DFT results

1. low-cristobalite SiO2(101) with 4.9 single silanol groups per nm², then 1.2 HF per nm² added, recoil ejection of H2O from the surface, 0 K, 1.63 nm² cell, kick of H2O as one unit along the outward surface normal, not covalently bound, H 0.12 Å beneath the topmost atom: r2SCAN average intra-group H-O bond length before the kick 0.97 Å, O-H distance at its nearest contact with the surface (before the kick) 1.65 Å, net Bader (AIM) charge on the group in the pre-recoil state 0.03 e, Bader effective charge of the struck hydrogen atom before momentum transfer 0.67 e